Within r2SCAN, a PaSO(110) slab in F-43m, no. 216 (6.3 Å thin film) is found to have an electronic density of states near the Fermi level (within about 0.2 eV) of 2.056 states/eV per atom. Within SevenNet-l3i5 (machine-learned potential), Al(Ge) in Sn3Ge2SiN8 in Imm2, no. 44 (1 out of 4) is found to have a substitution energy E_sub of -2.5 eV. Neutral v(Se) (site 2 of 4) in titanium tin selenide (TiSnSe4) in P3m1, no. 156 (vs. pure elements, 24 atoms/cell) was studied in optB88-vdW (remark: doubtful: it includes the strain energy of another functional's geometry), where its defect formation enthalpy ΔHf equals 0.9 eV. A 2D sheet of Sn2PtSSe5 in Cm, no. 8 (1-layer-thick film) was studied in PBE, where its calculated direct band gap equals 1.634 eV. Within PBEsol, Al4GaB7N12 in P3m1, no. 156 is found to have a density ρ of 3.733 g/cm3, a mean distance to the closest neighbouring atom of 1.619 Å, a cell parameter a of 5.612 Å, a c lattice constant of 6.873 Å, a mean separation ⟨d⟩ between boron and its 4 closest neighbors of 1.651 Å and a mean separation ⟨d⟩ between gallium and its 4 closest neighbors of 1.866 Å. Measurements on BaCl2 (Pnma) find a formation enthalpy of -855 kJ/mol (298 K). Within RPBE+D3, orthorhombic BaCl2 (remark: doubtful: it includes the strain energy of another functional's geometry) is found to have a heat of formation of -2.6 eV atom⁻¹. Within PBE, the (100) surface plane of indium gallium nitride (In2GaN3) in I-4m2, no. 119 (6.9 Å thin film) is found to have a calculated direct band gap of 0.630 eV. A neutral H interstitial in FeI2 in P-3m1 (24-atom cell) was studied in optB88-vdW, where its electronic density of states near the Fermi level (within about 0.4 eV) equals 0.652 states/eV per atom, its spin polarisation of the electronic states near the Fermi level equals -23.92 %, its net μ_spin per cell equals 0.470 Bohr magnetons and its maximum spin magnetic moment on a single atom equals 3.451 Bohr magnetons. Within HSE06, HfTiS2Se2 in P3m1, no. 156 is found to have a calculated widest band gap in the vicinity of the Fermi level of 0.742 eV and a calculated HOMO-LUMO gap of 0.742 eV. Al3Ga3As4Sb2 in Cm was studied in PBE, where its K0 equals 57 GPa. Co2AlO4 in Fd-3m was studied in PBE, where its heat of formation equals -1.5 eV atom⁻¹. Within r²SCAN+D4, a slab model of the (111) surface of Al (slab thickness of about 12 Å) is found to have a calculated band gap of 0.0 eV.